DFT results

- SnSi2O6 [#5]: DFT-LDA (remark: doubtful) energy relative to the composition-weighted average of SiO2 and SnO2 in their P3221 forms 13.01 meV atom⁻¹